Formula	Symmetry	Case	Theory	Remark	Result
monoclinic hafnium(IV) oxide	-	Sr_{Hf}, M_tot = 0 μ_B at q = 0, M_tot = 1 μ_B at q = -1, metastable state at q = -1	HISS	one charge is never the lowest (negative U); the carrier changes its orbital on the way; one vibration describes it poorly; from an extrapolated curve; such barriers missed their lab check, and real ones can be far lower	classical barrier to electron trapping by the defect in charge state 0, from configuration-coordinate curves 0.03 eV; Marcus barrier for electron capture in charge state 0 0.01 eV
beta-trisilicon tetranitride	P63/m, no. 176	Si_{i}, net magnetization 1 μB (q = -1), 0 μB (q = -2)	HSE06	such barriers missed their lab check, and real ones can be far lower	classical barrier to electron trapping by the defect in charge state -1, from configuration-coordinate curves 0.06 eV; Marcus barrier for electron capture in charge state -1 0.00 eV; Marcus activation energy for hole capture by the defect in charge state -2 2.21 eV